DFT results

GaScPN (space group I-4m2) | WC (remark: doubtful: the average over energy may be far from the value at the Fermi level itself, and can even change the other way) | density of states within about 0.4 eV of the Fermi level 0.212 states/eV per atom
LiFe6Ge4 (lithium iron germanide) (space group R-3m, No. 166) | DFT (r2SCAN) (remark: not the ground state) | density of states within about 0.4 eV of the Fermi level 0.448 states/eV per atom | spin polarisation near the Fermi level -15.14 % | largest spin moment on one atom 2.398 μB
rutile vanadium(IV) oxide (space group P42/mnm, No. 136), neutral vanadium vacancy, supercell of 24 atoms | DFT-PBEsol | density of states within about 0.4 eV of the Fermi level 0.329 states/eV per atom | spin polarisation near the Fermi level 51.94 % | net spin moment of the cell 2.92 μB | largest spin moment on one atom 0.809 μB
LiC6 (lithium carbide) (space group Cmmm, No. 65), N on the C site, 1 out of 24 | PBE+D3 | density of states within about 0.4 eV of the Fermi level 0.155 states/eV per atom
W2MoN3 (tungsten molybdenum nitride) (space group P-6m2, No. 187), neutral C interstitial defect, supercell of 24 atoms | DFT-PBE | density of states within about 0.4 eV of the Fermi level 0.376 states/eV per atom
Th-Au compound ThAu2 (space group P6/mmm, No. 191), neutral Au-on-Th antisite defect, supercell of 36 atoms | DFT-PBEsol | density of states within about 0.4 eV of the Fermi level 0.686 states/eV per atom
SrCaRu2O6 (strontium calcium ruthenium oxide) (space group I-42m, No. 121) | rVV10 | density of states within about 0.4 eV of the Fermi level 0.483 states/eV per atom | spin polarisation near the Fermi level -33.29 % | largest spin moment on one atom 1.313 μB
Ga6PNAs3Sb (space group P1), Si substituting for As (site 3 of 3), 1 in 12 | DFT-PBE | density of states within about 0.4 eV of the Fermi level 0.102 states/eV per atom
Hf3Nb5N8 (hafnium niobium nitride) (space group Pmm2, No. 25), neutral N vacancy (site 1 of 4), supercell of 32 atoms | DFT (r2SCAN) | density of states within about 0.4 eV of the Fermi level 0.314 states/eV per atom
Mn2NiAuSb2 (manganese nickel gold antimonide) (space group R3m, No. 160), neutral Au-on-Ni antisite defect, supercell of 24 atoms | DFT-PBEsol | density of states within about 0.4 eV of the Fermi level 0.370 states/eV per atom | spin polarisation near the Fermi level -8.26 % | net spin moment of the cell 35.69 μB | largest spin moment on one atom 3.971 μB
Ba3CaRu2O9 (barium calcium ruthenium oxide) (space group P-3m1, No. 164) | DFT-PBEsol (remark: doubtful) | density of states within about 0.4 eV of the Fermi level 0.561 states/eV per atom
SnGe3 (tin germanide) (space group Cc, No. 9) | DFT (r2SCAN) | density of states within about 0.4 eV of the Fermi level 0.178 states/eV per atom | energy of mixing from Sn and Ge in the Ia-3 structure 17.32 meV/atom
rock-salt ZrC (space group Fm-3m) | DFT-PBEsol | density of states within about 0.4 eV of the Fermi level 0.159 states/eV per atom
WMoSi2C4 (space group P3m1), Ga substituting for Si (site 1 of 2), 1 in 8 | r2SCAN+SOC | density of states within about 0.4 eV of the Fermi level 0.381 states/eV per atom
MoTaS2Se2 (space group P-6m2, No. 187), neutral Mo vacancy, supercell of 24 atoms | r2SCAN+rVV10 | density of states within about 0.4 eV of the Fermi level 0.638 states/eV per atom
WTaS2Se2 (space group P-6m2, No. 187), neutral Ta vacancy, supercell of 24 atoms | DFT (LDA) (remark: doubtful) | density of states within about 0.4 eV of the Fermi level 0.233 states/eV per atom